First-principles data

Within DD-PBE0 on HSE06 geometries, interstitial N in 3C-SiC in F-43m (3C polytype, charge 0, spin 1/2, about C2v symmetry, nucleus: C with 4 Si at 1.85 to 1.89 Å, 2.79 Å from the atom with the most spin, mean of 4 alike) is found to have an isotropic ¹³C hyperfine coupling a of 15.8 MHz, an axial ¹³C hyperfine coupling b (A∥ = a + 2b) of 2.71 MHz and a net spin on the atom (in its Voronoi cell) of 0.025 electrons.